intermetallic HgBi2(10-11) [#164], t_film = 9.4 Å
functional: r²SCAN
mean distance to the nearest neighbour: 2.992 Å
distance between the film's outermost nuclei: 8.628 Å
shortest distance between two atoms: 2.971 Å

Al3AsSb2(10-10) [#186], t_film = 11.0 Å
functional: HSE
mean distance to the nearest neighbour: 2.544 Å
distance between the film's outermost nuclei: 9.354 Å
shortest distance between two atoms: 2.352 Å

nickel silicide (Ni7Si3) [#12], (100) surface plane, t_film = 17.9 Å
functional: r²SCAN
mean distance to the nearest neighbour: 2.312 Å
distance between the film's outermost nuclei: 16.48 Å
shortest distance between two atoms: 2.273 Å

Sr2OPo [P4/nmm], (100) surface, 9.6 Å film
functional: HSE
mean distance to the nearest neighbour: 2.607 Å
distance between the film's outermost nuclei: 7.502 Å
shortest distance between two atoms: 2.279 Å

intermetallic BaAu2AgGa(100) [#119], t_film = 6.7 Å
functional: r²SCAN
mean distance to the nearest neighbour: 2.808 Å
distance between the film's outermost nuclei: 4.635 Å
shortest distance between two atoms: 2.617 Å

rutile MoO2(110) [#136], t_film = 3.5 Å
functional: r²SCAN
mean distance to the nearest neighbour: 1.946 Å
distance between the film's outermost nuclei: 2.650 Å
shortest distance between two atoms: 1.894 Å

YAgOSe(11-20) [#166], t_film = 3.9 Å
functional: HSE
mean distance to the nearest neighbour: 2.324 Å
distance between the film's outermost nuclei: 2.817 Å
shortest distance between two atoms: 2.104 Å

chromium cobalt germanide (Cr2CoGe) [#216], (110) surface plane, t_film = 4.0 Å
functional: GGA-PBEsol
remark: doubtful
mean distance to the nearest neighbour: 2.220 Å
distance between the film's outermost nuclei: 2.542 Å
shortest distance between two atoms: 2.062 Å

intermetallic YPd2Sn(10-10) [#194], t_film = 3.9 Å
functional: r²SCAN
mean distance to the nearest neighbour: 2.683 Å
distance between the film's outermost nuclei: 2.554 Å
shortest distance between two atoms: 2.665 Å

Ba2AuP [R-3m], (11-20) surface, 13.9 Å film
functional: HSE
mean distance to the nearest neighbour: 3.164 Å
distance between the film's outermost nuclei: 11.54 Å
shortest distance between two atoms: 3.029 Å

intermetallic NbRh2Al3, (110)-oriented film, ~8 Å thick, indexed on the ordered crystal's axes, outermost Al replaced by Cu
functional: GGA-PBEsol
mean distance to the nearest neighbour: 2.513 Å
height between the outermost atoms: 6.280 Å
distance from a replaced site to the nearest atom of the rest of the film: 2.551 Å

Ba4PI5(010) [#12], t_film = 9.7 Å
functional: HSE
mean distance to the nearest neighbour: 3.245 Å
distance between the film's outermost nuclei: 8.294 Å
shortest distance between two atoms: 2.975 Å